First-principles data

## HgAu2SnTe2Se2 [C2]
HSEsol results
computed energy band gap: 0.2 eV

## LaGeSe3 [P21/c]
DFT-HSE06 results
computed energy band gap: 2.3 eV